{"compound": "diamond cubic Si", "system": "substitutional S (S_Si), charge +1, spin 1/2, about C3v symmetry, nucleus: Si with 4 Si at 2.35 to 2.37 Å, 3.77 Å from the atom with the most spin, mean of 6 alike", "method": "PBEsol on HSE06 geometries", "remark": "the isotropic part lacks core polarization", "isotropic hyperfine interaction with the ²⁹Si nucleus [MHz]": -9.65, "²⁹Si anisotropic hyperfine parameter b (with A∥ = a + 2b) [MHz]": -0.57}